crystal; symmetry; theory; result
LiAgCu2Br4; I-42m; r2SCAN+rVV10; "Br NQCC (absolute value) 67.8 MHz; Br NQR frequency ν_NQR (highest line) 35.7 MHz"
Sc2Pd6Pt; Fmmm, No. 69; r2SCAN; "real dielectric function ε_1(633 nm) 3.5; ε″(633 nm) 24"